Q: What does DD-RSH-CAM give for Be on Zn's site in MgZnSe2 [P-4m2] (an ordered alloy)?
A: The nearest-neighbour distance dNN of Be (neighbour: Se), charge +2 is 2.17 Å, the Δr(Be) from the lattice site, q = +2 is 0.41 Å, the nearest-neighbour distance dNN of Be (neighbour: Se), charge 0 is 2.28 Å and the Δr(Be) from the lattice site, q = 0 is 0.00 Å.